With PBEsol + non-self-consistent spin-orbit coupling on rescaled r2SCAN geometries, we obtain for a suspended 0.87 nm diameter [100]-oriented nanowire of cubic PtAl in P213 (20 atoms/cell, cell formula Al10Pt10, 300 K, I ∥ wire axis) (remark: not checked against measurements) a ballistic conductance of 2.15 G₀, a specific ballistic conductance Gb/A of 0.281 ×10¹⁵ S/m², a ballistic conductance per unit area relative to bulk of 1.42 and a fraction of bulk conductivity at the same constant scattering time of 0.692.

With PBEsol on rescaled r2SCAN geometries, we obtain for a free-standing 1.16 nm diameter [110] nanowire of Al3Sc in Pm-3m (36 atoms per repeat, as Al27Sc9, 300 K, current along the wire) (remark: not checked against measurements) a ballistic Landauer conductance at μ − EF = -0.2 eV of 6.07 G₀, a ballistic Landauer conductance at μ − EF = -0.1 eV of 5.47 G₀, a ballistic Landauer conductance at μ − EF = +0.1 eV of 4.63 G₀ and a ballistic Landauer conductance at μ − EF = +0.2 eV of 3.82 G₀.

Calculations on a suspended 0.61 nm diameter [110]-oriented nanowire of tetragonal titanium trialuminide in I4/mmm (D022 structure, 10 atoms per repeat, as Al7Ti3, 300 K, current along the wire) with DFT (r2SCAN) (remark: not checked against measurements; magnetic here, unlike the bulk, perhaps spuriously; very sensitive to the Fermi level) yield a ballistic conductance of 1.35 G₀, a specific ballistic conductance Gb/A of 0.362 ×10¹⁵ S/m², a ballistic conductance per unit area relative to bulk of 0.733, a fraction of bulk conductivity at the same constant scattering time of 0.447 and a majority-spin ballistic conductance fraction G_maj/(G_maj + G_min) of 59 %.

With PBEsol + non-self-consistent spin-orbit coupling on rescaled r2SCAN geometries, we obtain for a suspended 0.46 nm diameter [100]-oriented nanowire of tetragonal molybdenum disilicide in I4/mmm (4 atoms/cell, cell formula Mo2Si2, 300 K, I ∥ wire axis) (remark: not checked against measurements; functionals differ widely on its moments) a ballistic Landauer conductance at μ − EF = -0.2 eV of 3.09 G₀, a ballistic Landauer conductance at μ − EF = -0.1 eV of 3.01 G₀, a ballistic Landauer conductance at μ − EF = +0.1 eV of 3.33 G₀ and a ballistic Landauer conductance at μ − EF = +0.2 eV of 3.52 G₀.